compound; space group; system; theory; remark; surface energy σ [J m⁻²]
monoclinic Sn3Ca2O8(31-1) surface; C2/m; -; DFT (r2SCAN); -; 1.0
Li3Zn3Ti6O16; P21; (010) surface; DFT (r2SCAN); may be polar; 1.1
orthorhombic Cu4Ca3Si4(011) surface; Immm; -; DFT (r2SCAN); -; 1.1
tetragonal Fe2HoSi2(001) surface; I4/mmm; -; DFT (r2SCAN); -; 2.0
SrLa2Se4; I-42d; (100) surface; r2SCAN+rVV10; -; 0.8
orthorhombic TeI3Cl(010) surface; Pmn2_1; -; r2SCAN+rVV10; -; 0.1
cubic AlZr3O(110) surface; Pm-3m; -; DFT-PBEsol; -; 1.7
monoclinic CsCOF3(10-2) surface; P2_1/c; -; r2SCAN+rVV10; -; 0.2
AgTe2; Pa-3; (201) surface; r2SCAN+rVV10; -; 0.5
orthorhombic NdSb2(201) surface; Cmce; -; r2SCAN+rVV10; perhaps lowered by a distortion; 0.8
orthorhombic CuLaBaTe3(001) surface; Pnma; -; DFT (r2SCAN); -; 0.4
Ba3SrNb2O9; P63/m; (10-14) surface; DFT (r2SCAN); may be polar; 1.1
Zr4Zn2O; P4/mmm; (001) surface; DFT (r2SCAN); -; 1.7
trigonal TiGaO3(2-1-12) surface; P-31m; -; DFT (r2SCAN); -; 0.9
double perovskite WZnBa2O6(111) surface; -; -; DFT (r2SCAN); may be polar; 1.5
Al8BiP7; F-43m; (311) surface; DFT (r2SCAN); -; 1.1
NdPd3Se4; Pm-3n; (110) surface; DFT (r2SCAN); -; 0.7
YPb2; Cmcm; (010) surface; DFT (r2SCAN); -; 0.7
orthorhombic Ga3CuSc2(102) surface; Pmm2; -; DFT (r2SCAN); -; 1.2
trigonal HgMg2F6(10-11) surface; P-31m; -; DFT (r2SCAN); -; 0.6
orthorhombic CuNiSc(130) surface; Cmcm; spin polarisation off; DFT (r2SCAN); -; 1.5
orthorhombic Ta2BC(101) surface; Cmcm; -; DFT (r2SCAN); -; 2.3
rhombohedral W2Ta5(10-14) surface; R-3m; -; DFT (r2SCAN); -; 3.1
wurtzite GaN(11-20) surface; P6_3mc; -; DFT (r2SCAN); -; 2.0
Tl2PbZrSe4; C2/c; (100) surface; DFT (r2SCAN); may be polar; 0.6
trigonal CdMg4Se5(01-11) surface; P3m1; -; DFT (r2SCAN); perhaps lowered by a distortion; 0.6
monoclinic SnCaCl4(001) surface; C2/m; -; DFT (r2SCAN); -; 0.1
1T-FeCl2(11-20) surface; -; -; r2SCAN+rVV10; -; 0.3
hexagonal Rh6Sn3B2Bi2(11-20) surface; P-62m; -; DFT (r2SCAN); -; 1.0
Sr2Al2O5; Ima2; (010) surface; r2SCAN+rVV10; -; 1.6
AlHf2C MAX phase(10-10) surface; -; -; DFT (r2SCAN); -; 2.0
Sc2Ge3; Immm; (110) surface; DFT (r2SCAN); -; 1.0